Computed values

Task: estimate the r2SCANh result for rubidium carbodiimide [C2/m].
Answer: calculated largest Eg near the Fermi energy 4.037 eV and calculated gap between the highest occupied and lowest unoccupied levels 4.037 eV

Q: What does HSE06 give for an antimony substitutional on lutetium in fergusonite LuNbO₄ [C2/c, #15] (12.5% Sb doping)?
A: The calculated largest Eg near the Fermi energy is 3.750 eV and the calculated gap between the highest occupied and lowest unoccupied levels is 3.750 eV.

Task: estimate the r2SCAN result for Tl2HSI [P4mm].
Answer: calculated largest Eg near the Fermi energy 1.728 eV and calculated gap between the highest occupied and lowest unoccupied levels 1.728 eV

Q: What does mBEEF give for Ba2TiO4 [P21/c]?
A: The calculated largest Eg near the Fermi energy is 4.997 eV and the calculated gap between the highest occupied and lowest unoccupied levels is 4.997 eV.

Task: estimate the HSE06 result for hexagonal delafossite ScCuO2.
Answer: calculated largest Eg near the Fermi energy 3.665 eV and calculated gap between the highest occupied and lowest unoccupied levels 3.665 eV
In the lab, ScCuO2 (phase not stated) shows a band gap of 3.5 eV.

Task: estimate the HSE06 result for Bi_Te (site 2 of 3) in Zn3SeTe2 [Pmm2] (1 out of 8).
Answer: calculated largest Eg near the Fermi energy 0.847 eV and calculated gap between the highest occupied and lowest unoccupied levels 0.000 eV

Q: What does HISS give for P_As (site 2 of 2) in In4Ga4As3Sb5 [P1] (1 out of 6)?
A: The calculated largest Eg near the Fermi energy is 0.691 eV and the calculated gap between the highest occupied and lowest unoccupied levels is 0.691 eV.

Task: estimate the HSE06+D3(BJ) result for InGaSe2 [Pmma].
Answer: calculated largest Eg near the Fermi energy 1.472 eV and calculated gap between the highest occupied and lowest unoccupied levels 1.472 eV

Task: estimate the LDA result for Rb3K2AgSb2 [R-3m].
Answer: calculated largest Eg near the Fermi energy 0.914 eV and calculated gap between the highest occupied and lowest unoccupied levels 0.914 eV

Q: What does HSE06 give for neutral Se_Ag in NaAg3ZrSe4 [P-43m] (36-atom supercell)?
A: The calculated largest Eg near the Fermi energy is 1.537 eV, the calculated gap between the highest occupied and lowest unoccupied levels is 0.594 eV, the total magnetization of the cell is 1 Bohr magnetons and the maximum local spin moment is 0.272 Bohr magnetons.

Task: estimate the PBEsol result for Y2Sc3InN6 [P2/m].
Answer: calculated largest Eg near the Fermi energy 0.473 eV and calculated gap between the highest occupied and lowest unoccupied levels 0.473 eV

Task: estimate the DD-r2SCANH result for O_F (site 1 of 3) in Cs3YF6 [P-1] (1 out of 18) (remark: doubtful).
Answer: calculated largest Eg near the Fermi energy 7.780 eV